DFT results

compound  case  functional  remark  result
a-TiO2 with an OH site density of 4.1 sites/nm²  reaction [C2H3O2]* + Hf(NMe2)4 → NMe2* + [C2H3O2]Hf(NMe2)3* (Hf(NMe2)4 = tetrakis(dimethylamido)hafnium) at a full inhibitor layer of acetic acid (bound by AcOH + OH* → C2H3O2* + H2O; 4.1 per nm²), 1.46 nm² cell  r2SCAN+rVV10  an unconfirmed saddle; one patch of a glass that a learned potential made  Bader partial charge on the reacting Ti atom in the transition-state structure 2.30 e; Bader partial charge on the reacting O atom in the transition-state structure -1.30 e; Bader partial charge on the reacting Hf atom in the transition-state structure 2.42 e; Bader partial charge on the reacting N atom in the transition-state structure -1.22 e
clean (100) surface of TiN  reaction Mo(MeCp)(CO)2(NO) → O* + C8H7MoNO2* (Mo(MeCp)(CO)2(NO) = dicarbonyl(methylcyclopentadienyl)(nitrosyl)molybdenum) at a full inhibitor layer of acetylacetone (enol) (bound by Hacac → C5H7O2* + ½ H2; 3.4 per nm²), less one molecule per cell,, 1.78 nm² cell  r2SCAN+rVV10  -  Bader partial charge on the reacting Ti atom in the transition-state structure 2.01 e; Bader partial charge on the reacting N atom in the transition-state structure -0.88 e; Bader partial charge on the reacting O atom in the transition-state structure -0.87 e